Computed values

silanol-terminated SiO2(101) in the α-cristobalite structure, α_OH = 4.9 OH/nm² (single silanols only), reaction O-Hf(NEtMe)3* + tBuOH → O-Hf(NEtMe)2(OtBu)* + HNEtMe (co-reactant's ligand exchange; following O-H* + Hf(NEtMe)4 → O-Hf(NEtMe)3* + HNEtMe; the grafted Hf is bonded to one O and one OH of the surface), 1.63 nm² cell by rev-vdW-DF2//r2SCAN+rVV10 (remark: r2SCAN+rVV10 missed its lab check on barriers; a higher saddle may lie on the way; a lower path may exist) -> activation barrier (from the adsorbed state) 0.72 eV, transition-state energy (relative to the separated reactants) -0.18 eV, reverse barrier (from the adsorbed products) 1.11 eV, overall barrier (largest rise from any state to a later one, desorption included) 0.72 eV
Si(001)-(2×1), bare except at the reaction site, reaction Br* + H* → HBr(g) (recombinative desorption) at the two atoms of one dimer (Si-Br and Si-H), 2.36 nm² cell by rev-vdW-DF2//r2SCAN+rVV10 (remark: r2SCAN+rVV10 missed its lab check on barriers; a lower path may exist; no saddle was found) -> activation barrier 2.73 eV